* NiCoSi2 in P4/mmm: PBE D_calc 6.551 g/cm^3, mean nearest-neighbor separation 2.419 Å, cell parameter a 2.802 Å, c-axis length 5.611 Å, avg. NN distance at the Ni site (14 neighbors) 2.599 Å
* Cu2Ge2Th in P4/nmm, No. 129: r²SCAN D_calc 9.534 g/cm^3, mean nearest-neighbor separation 2.577 Å, cell parameter a 4.221 Å, c-axis length 9.864 Å, d_avg (Ge site to first-shell neighbours) 2.456 Å
* spinel Na2O4W, (001) in-plane biaxial strain of +0.8%: PBE D_calc 4.881 g/cm^3, mean nearest-neighbor separation 1.981 Å, minimum first-shell coordination distance d_min of Na 2.417 Å, longest Na bond length in the first coordination shell 2.456 Å, out-of-plane strain ε⊥ for the (001) orientation -0.541 %
* Ba3HfO9Ti2 in P4/mmm, No. 123: r²SCAN D_calc 6.878 g/cm^3, mean nearest-neighbor separation 2.169 Å, cell parameter a 4.068 Å, c-axis length 12.11 Å, avg. NN distance at the Ti site (6 neighbors) 2.012 Å
* TiRuCN in Cm: PBEsol D_calc 7.526 g/cm^3, mean nearest-neighbor separation 2.036 Å, cell parameter a 12.90 Å, b 3.134 Å, c-axis length 5.821 Å, ∠(a, c) of the conventional cell 100.2 degrees
* BiO6Sr2Ta in Pmm2, No. 25: rev-vdW-DF2 D_calc 6.520 g/cm^3, mean nearest-neighbor separation 2.103 Å, cell parameter a 3.984 Å, b 7.761 Å, c-axis length 5.446 Å, avg. NN distance at the Sr site (6 neighbors) 2.697 Å
* Ba4GaScSe10Y2 in Cm, No. 8: r²SCAN D_calc 5.080 g/cm^3, mean nearest-neighbor separation 2.780 Å, cell parameter a 18.31 Å, b 4.279 Å, c-axis length 13.62 Å, ∠(a, c) of the conventional cell 91.89 degrees
* BaSiSO6 in F-43m: PBE D_calc 4.970 g/cm^3, mean nearest-neighbor separation 1.877 Å, cell parameter a 7.320 Å, avg. NN distance at the Si site (6 neighbors) 1.886 Å
* Ca2NbO6Ti in P4/mmm, No. 123: PBEsol D_calc 4.387 g/cm^3, mean nearest-neighbor separation 2.084 Å, cell parameter a 3.914 Å, c-axis length 7.830 Å, avg. NN distance at the Ca site (12 neighbors) 2.772 Å
* Co3Fe2Pt3 in P4mm, No. 99: PBEsol D_calc 14.50 g/cm^3, mean nearest-neighbor separation 2.510 Å, cell parameter a 3.735 Å, c-axis length 7.170 Å, avg. NN distance at the Co site (12 neighbors) 2.550 Å
* Hf2Se8TiZr in I-4, No. 82: PBEsol D_calc 6.823 g/cm^3, mean nearest-neighbor separation 2.547 Å, cell parameter a 6.429 Å, c-axis length 13.28 Å, d_avg (Se site to first-shell neighbours) 2.612 Å
* NTa in P63mc, No. 186: PBE D_calc 12.30 g/cm^3, mean nearest-neighbor separation 1.979 Å, cell parameter a 3.153 Å, c-axis length 6.112 Å, avg. NN distance at the Ta site (4 neighbors) 2.081 Å [measured: NTa (hexagonal): density = 14.36 g/cm³ (X-ray density)]
* In2PSb in R3m, No. 160: PBEsol D_calc 5.322 g/cm^3, mean nearest-neighbor separation 2.637 Å, cell parameter a 4.379 Å, c-axis length 43.10 Å, avg. NN distance at the P site (4 neighbors) 2.612 Å
* AlCo4W in F-43m, No. 216: PBEsol D_calc 10.81 g/cm^3, mean nearest-neighbor separation 2.422 Å, cell parameter a 6.499 Å, avg. NN distance at the Al site (16 neighbors) 2.723 Å
* dhcp Pd: r²SCAN D_calc 11.77 g/cm^3, mean nearest-neighbor separation 2.757 Å, cell parameter a 2.757 Å, c-axis length 9.122 Å, minimum nearest-neighbour distance for Pd 2.757 Å [measured: Pd (face-centered cubic, Fm-3m): density = 12.023 g/cm³ (293 K)]
* HfSi2W in P4/mmm, No. 123: PBE D_calc 10.91 g/cm^3, mean nearest-neighbor separation 2.680 Å, cell parameter a 3.141 Å, c-axis length 6.454 Å, avg. NN distance at the W site (12 neighbors) 2.785 Å